Calculated properties

P1 Sb2 Ti4 (Pbam); r²SCAN; mean atomic volume: 19.1 Å³ per atom
LiPaUSe4 (Imma); r2SCAN+rVV10; mean atomic volume: 29.5 Å³ per atom
Al1 Br1 Po1 (P2₁/c); r2SCAN+rVV10; mean atomic volume: 33.7 Å³ per atom
Cu8 Ga2 Mn1 (C2/m); r²SCAN; mean atomic volume: 12.3 Å³ per atom
Ag1 I1 O6 Pd1 (P3̄1c); r²SCAN; mean atomic volume: 13.0 Å³ per atom
Cu1 Pd12 Y4 (Im3̄m); r²SCAN; mean atomic volume: 17.3 Å³ per atom
Ag1 Au3 Mg2 (P4/mmm); r²SCAN; mean atomic volume: 17.4 Å³ per atom
Br8 Cd1 Fe2 K1 (C2/m); r2SCAN+U+rVV10; mean atomic volume: 32.0 Å³ per atom